Computed values

Ga3AlN3As (Pm); mBEEF; N(E) within ~0.2 eV of EF 0.041 states/eV per atom